Calculations on the reaction Si-O + NH3 → Si-NH2 + H-O of one molecule with one Si-O bond in MgSiO₃ in non-crystalline form (at one 1.56 Å bond picked for a low transition state and for a low product, with the attacked Si bonded to 4 O, and the leaving O to 1 Si and 1 Mg at an angle of 135° to the bond, before the molecule comes) with r2SCAN+rVV10 (remark: a learned potential made the glass) yield a QTAIM charge of the attacked Si center of 3.21 e and a partial charge (Bader) on the leaving O of -1.60 e. With r2SCAN+rVV10, we obtain for the reaction Si-O + H2O → Si-OH + H-O of one molecule with one Si-O bond in borosilicate glass with an atomic ratio B:Si = 4:15 (modeled as Si₃₀B₈O₇₂) (one typical site, d(Si–O) = 1.63 Å, ∠Si–O–Si = 140°, attacked Si coordination 4 O, leaving O coordination 2 Si, molecule not yet present) (remark: the glass is a bond-switching model) a QTAIM charge of the attacked Si center of 3.26 e and a partial charge (Bader) on the leaving O of -1.64 e. Calculations on the reaction Si-C + HBr → Si-Br + H-C of one molecule with one Si-C bond in hydrogenated amorphous silicon carbon nitride (SiCN:H) with 39 at.% H (model composition Si₃₆N₂₂C₂₈H₅₄) (cleavage product of one typical scissile bond (1.89 Å), from attack at Si bearing 3 N and 1 C, leaving-group C attached to 2 H and 2 Si at 107°, 110° and 115° to the original bond) with r2SCAN+rVV10 (remark: the glass is a bond-switching model; the molecule splits at another bond first) yield a QTAIM charge of the attacked Si center of 2.95 e, a partial charge (Bader) on the leaving C of -0.68 e, a QTAIM charge of the molecule's Br atom of -0.66 e and a Bader charge of the transferred hydrogen of 0.00 e. With r2SCAN+rVV10, we obtain for the reaction Si-CH3 + HCl → Si-Cl + CH4 of one molecule with one Si-CH3 bond in organosilicate glass (SiCOH) with one methyl group to three Si (modelled as Si30C10O55H30) (at one 1.83 Å bond picked as typical, with the attacked Si bonded to 3 O and 1 C, and the leaving C to 3 H and 1 Si at angles of 109°, 111° and 112° to the bond, at the transition state) (remark: the glass is a bond-switching model) a QTAIM charge of the attacked Si center of 3.17 e, a partial charge (Bader) on the leaving C of -0.46 e, a QTAIM charge of the molecule's Cl atom of -0.69 e and a Bader charge of the transferred hydrogen of 0.10 e. With r2SCAN+rVV10, we obtain for the reaction Si-O + H2S → Si-SH + H-O of one molecule with one Si-O bond in SiO₂ in non-crystalline form (reactant state with the molecule at the site, one scissile bond of 1.63 Å picked for a low-energy TS, attacked Si centre bearing 4 O, departing O bearing 2 Si at 117° to the scissile bond) (remark: a learned potential made the glass) a QTAIM charge of the attacked Si center of 3.25 e, a partial charge (Bader) on the leaving O of -1.62 e, a QTAIM charge of the molecule's S atom of 0.09 e and a Bader charge of the transferred hydrogen of -0.03 e. Calculations on the reaction Si-O + HBr → Si-Br + H-O of one molecule with one Si-O bond in P2O5-SiO2 glass with an atomic ratio Si:P of 8:1 (model composition Si₃₂P₄O₇₄) (before the molecule arrives, at one 1.63 Å bond selected for its low-energy transition state, attacked Si coordinated to 4 O, leaving O to 2 Si at 127° to that bond) with r2SCAN+rVV10 (remark: the glass is a bond-switching model) yield a QTAIM charge of the attacked Si center of 3.27 e and a partial charge (Bader) on the leaving O of -1.62 e. Calculations on the reaction Si-N + HF → Si-F + H-N of one molecule with one Si-N bond in Si₄₀O₄₀N₁₈C₁₀H₁₄ model of amorphous SiOCN with 11 at.% hydrogen (at one 1.72 Å bond picked as typical, with the attacked Si bonded to 2 O and 2 N, and the leaving N to 3 Si at angles of 118° and 118° to the bond, in the product) with r2SCAN+rVV10 (remark: the glass is a bond-switching model; the attacked bond doesn't fully break) yield a QTAIM charge of the attacked Si center of 3.21 e, a partial charge (Bader) on the leaving N of -2.05 e, a QTAIM charge of the molecule's F atom of -0.87 e and a Bader charge of the transferred hydrogen of 0.48 e. Calculations on the reaction Si-H + CH3OH → Si-OCH3 + H2 of one molecule with one Si-H bond in hydrogenated amorphous silicon nitride (SiN:H) with 20% H (modelled as Si44N62H26) (at one 1.47 Å bond picked as typical, with the attacked Si bonded to H at 1.47, N at 1.70, N at 1.73 and N at 1.78 Å, and the leaving H to 1 Si, at the transition state) with r2SCAN+rVV10 (remark: the glass is a bond-switching model) yield a QTAIM charge of the attacked Si center of 3.07 e, a partial charge (Bader) on the leaving H of -0.54 e, a QTAIM charge of the molecule's O atom of -1.33 e and a Bader charge of the transferred hydrogen of 0.50 e. Calculations on the reaction Si-H + HF → Si-F + H2 of one molecule with one Si-H bond in hydrogenated amorphous silicon-carbon alloy (a-SiC:H) with 42 at.% H (model composition Si₄₀C₄₄H₆₀) (at one 1.49 Å bond picked for a low transition state, with the attacked Si bonded to H at 1.49, C at 1.86, C at 1.90 and C at 1.92 Å, and the leaving H to 1 Si, in the product) with r2SCAN+rVV10 (remark: the glass is a bond-switching model) yield a QTAIM charge of the attacked Si center of 2.91 e and a QTAIM charge of the molecule's F atom of -0.87 e. Calculations on the reaction Si-O + H2O → Si-OH + H-O of one molecule with one Si-O bond in HfSiO₄ in non-crystalline form (at the saddle point for breaking a typical 1.62 Å bond between the Si under attack (4 O neighbors) and the leaving O (2 Si neighbors, bond angle 133°)) with r2SCAN+rVV10 (remark: a learned potential made the glass) yield a QTAIM charge of the attacked Si center of 3.25 e, a partial charge (Bader) on the leaving O of -1.52 e, a QTAIM charge of the molecule's O atom of -1.36 e and a Bader charge of the transferred hydrogen of 0.64 e. Calculations on the reaction Si-N + NH3 → Si-NH2 + H-N of one molecule with one Si-N bond in Si₄O₅N₂ in non-crystalline form (final state of the reaction at one typical site: 1.71 Å bond, attacked Si with 4 N neighbors, leaving N with 3 Si neighbors, angles to the bond 113° and 129°) with r2SCAN+rVV10 (remark: a learned potential made the glass; other bonds change too; the attacked bond doesn't fully break) yield a QTAIM charge of the attacked Si center of 3.10 e, a partial charge (Bader) on the leaving N of -2.08 e, a QTAIM charge of the molecule's N atom of -1.62 e and a Bader charge of the transferred hydrogen of 0.48 e. Calculations on the reaction Si-H + H2O → Si-OH + H2 of one molecule with one Si-H bond in hydrogenated amorphous silicon, with 10% H (modelled as H12Si108) (at one 1.5 Å bond picked as typical, with the attacked Si bonded to 2 H and 2 Si, and the leaving H to 1 Si, in the product) with r2SCAN+rVV10 (remark: a learned potential made the glass) yield a QTAIM charge of the attacked Si center of 1.57 e and a QTAIM charge of the molecule's O atom of -1.45 e. Calculations on the reaction Si-F + H2 → Si-H + HF of one molecule with one Si-F bond in fluorinated silicate glass (SiOF) containing 7 at.% F (Si₃₆F₈O₆₈ cell) (at one 1.58 Å bond picked as typical, with the attacked Si bonded to F at 1.58, O at 1.61, O at 1.61 and O at 1.61 Å, and the leaving F to 1 Si, at the transition state) with r2SCAN+rVV10 (remark: the glass is a bond-switching model) yield a QTAIM charge of the attacked Si center of 3.22 e, a partial charge (Bader) on the leaving F of -0.77 e, a partial charge (Bader) on the attacking H of the molecule of -0.51 e and a Bader charge of the transferred hydrogen of 0.49 e. With r2SCAN+rVV10, we obtain for the reaction Si-O + HBr → Si-Br + H-O of one molecule with one Si-O bond in Si₃₂C₁₆O₄₈H₃₂ model of organosilicate glass (SiCOH) in which one bridge in four is CH₂ (at one 1.62 Å bond picked for a low product, with the attacked Si bonded to 4 O, and the leaving O to 2 Si at an angle of 131° to the bond, with the molecule beside it, before it reacts) (remark: the glass is a bond-switching model) a QTAIM charge of the attacked Si center of 3.27 e, a partial charge (Bader) on the leaving O of -1.64 e, a QTAIM charge of the molecule's Br atom of -0.18 e and a Bader charge of the transferred hydrogen of 0.19 e. With r2SCAN+rVV10, we obtain for the reaction Si-O + HF → Si-F + H-O of one molecule with one Si-O bond in methyl-terminated OSG (SiCOH) with Me/Si = 1.0 (Si₂₂C₂₂O₃₃H₆₆ cell) (at the transition state for one 1.63 Å bond selected for low TS energy, attacked Si coordinated to 3 O and 1 C, leaving O to 2 Si at 132° to that bond) (remark: the glass is a bond-switching model; the highest of 2 saddles; a higher saddle may lie on the way) a QTAIM charge of the attacked Si center of 3.15 e, a partial charge (Bader) on the leaving O of -1.57 e, a QTAIM charge of the molecule's F atom of -0.82 e and a Bader charge of the transferred hydrogen of 0.69 e. Calculations on the reaction Si-Si + NH3 → Si-NH2 + H-Si of one molecule with one Si-Si bond in amorphous SiO_x (x = 1.5) in a supercell of composition Si₄₄O₆₆ (at one 2.34 Å bond picked as typical, with the attacked Si bonded to 2 O and 2 Si, and the leaving Si to 4 Si at angles of 96°, 97° and 104° to the bond, in the product) with r2SCAN+rVV10 (remark: the glass is a bond-switching model) yield a QTAIM charge of the attacked Si center of 2.37 e, a partial charge (Bader) on the leaving Si of 0.81 e, a QTAIM charge of the molecule's N atom of -1.63 e and a Bader charge of the transferred hydrogen of -0.60 e.